Calculated properties

ωB97M-V//ωB97X-D3(BJ) gives the gas-phase dissociative electron attachment e⁻ + Hf(NHMe)(NMe2)3 → Hf(NMe2)3⁻ + NHMe (remark: not checked against measurements) a thermochemical threshold energy at 0 K of 4.25 eV. ωB97M-V//ωB97X-D3(BJ) gives the gas-phase ion-pair formation e⁻ + Hf(OMe)3(OSiMe3) → Hf(OMe)2(OSiMe3)⁺ (rearranged) + OCH3⁻ + e⁻ (remark: not checked against measurements) a thermochemical threshold energy at 0 K of 9.24 eV. PBE0-D3(BJ)//ωB97X-D3(BJ) predicts that the gas-phase ion-pair formation e⁻ + ScCp2(SH) → ScCp2⁺ + SH⁻ + e⁻ (remark: not checked against measurements) has a thermochemical threshold energy at 0 K of 6.75 eV. CCSD(T)//ωB97X-D3(BJ) gives the gas-phase dissociative electron attachment e⁻ + SiMe3(OiPr) → SiMe2(OiPr) + CH3⁻ (remark: not checked against measurements) a thermochemical threshold energy at 0 K of 3.93 eV. r2SCAN-D4//ωB97X-D3(BJ) gives the gas-phase ion-pair formation e⁻ + Hf(OMe)3(OSiMe3) → Hf(OMe)3⁺ + OSiMe3⁻ + e⁻ (remark: not checked against measurements) a thermochemical threshold energy at 0 K of 8.96 eV. CCSD(T)//ωB97X-D3(BJ) predicts that the gas-phase reaction e + Mo(SiH3)F5 → Mo(SiH3)F4 + F⁺ + 2e (remark: not checked against measurements; some of this molecule's thresholds have a large triples correction) has a thermochemical threshold energy at 0 K of 20.83 eV. r2SCAN-D4//ωB97X-D3(BJ) gives the gas-phase dissociative electron attachment e⁻ + MoO2Cl2(thf) → MoO2Cl(thf)⁻ (as loosely held pieces) + Cl (thf: tetrahydrofuran) (remark: not checked against measurements; a ground state's spin is unsure) a thermochemical threshold energy at 0 K of 2.25 eV. PBE0-D3(BJ)//ωB97X-D3(BJ) predicts that the gas-phase dissociative ionization of the WCl5–pyridine complex to the pyridine radical cation, neutral WCl5 and 2 electrons (py: pyridine) (remark: not checked against measurements) has a thermochemical threshold energy at 0 K of 10.25 eV. B2GP-PLYP-D3(BJ)//ωB97X-D3(BJ) gives the gas-phase dissociative electron attachment e⁻ + BBr3(NHMe2) → BBr3⁻ + HNMe2 (remark: not checked against measurements) a thermochemical threshold energy at 0 K of 0.62 eV. r2SCAN-D4//ωB97X-D3(BJ) gives the gas-phase dissociative ionization e⁻ + TeMe(OSiMe3) → Te(OSiMe3)⁺ + CH3 + 2 e⁻ (remark: not checked against measurements) a thermochemical threshold energy at 0 K of 9.81 eV. CCSD(T)//ωB97X-D3(BJ) predicts that the gas-phase dissociative ionization e⁻ + PMe2Ph → PMePh + CH3⁺ + 2 e⁻ (remark: not checked against measurements) has a thermochemical threshold energy at 0 K of 12.76 eV. CCSD(T)//ωB97X-D3(BJ) predicts that the gas-phase dissociative electron attachment e⁻ + Nb(NMe2)2 → Nb(NMe2)⁻ + NMe2 (remark: not checked against measurements) has a thermochemical threshold energy at 0 K of 3.05 eV. B2GP-PLYP-D3(BJ)//ωB97X-D3(BJ) gives the gas-phase dissociative ionization e⁻ + Si(NMe2)2(NEtMe) → Si(NMe2)(NEtMe) + NMe2⁺ (rearranged) + 2 e⁻ (remark: not checked against measurements) a thermochemical threshold energy at 0 K of 7.74 eV. r2SCAN-D4//ωB97X-D3(BJ) predicts that the gas-phase dissociative electron attachment e⁻ + MgCp(vinyl) → MgCp + C2H3⁻ (remark: not checked against measurements) has a thermochemical threshold energy at 0 K of 2.34 eV. PBE0-D3(BJ)//ωB97X-D3(BJ) gives the gas-phase dissociative electron attachment e⁻ + Co(CO)(NO)(NCMe) → Co(CO)(NCMe)⁻ (rearranged) + NO (NCMe: acetonitrile) (remark: not checked against measurements; a ground state's spin is unsure) a thermochemical threshold energy at 0 K of 1.05 eV. B2GP-PLYP-D3(BJ)//ωB97X-D3(BJ) gives the gas-phase dissociative electron attachment e⁻ + SbH2(OSiMe3) → SbH2 + OSiMe3⁻ (remark: not checked against measurements) a thermochemical threshold energy at 0 K of 0.54 eV.